Calculated properties

When wurtsalt ZnZrN2 (space group P3m1) (temperature: 300, mass of: Zn, mass: 14.0) is calculated with Boltzmann equation in the hybrid HSE06, with Zn's mass set to 14, the wave-like tunneling fraction of κ_L at 300 K from the HSE06 Boltzmann transport equation with one element's atomic mass altered is 1.89 %, the HSE06-BTE ratio of four-phonon to total scattering for heat-conducting modes at T = 300 K, with the mass of one atomic species altered is 8.1 %, the median mean free path for heat conduction at 300 K from the phonon Boltzmann equation with HSE06 and a modified mass for one element is 53.7 nm, the lattice thermal conductivity along the a axis at 300 K from the Boltzmann transport equation using HSE06, with the mass of one element altered is 14.20 W/mK, the b-axis lattice thermal conductivity κ_lat at 300 K with mass substitution on one element (HSE06, phonon BTE) is 14.20 W/mK and the lattice thermal conductivity along the c axis at 300 K (BTE, HSE06) with the atomic mass of one element altered is 13.27 W/mK.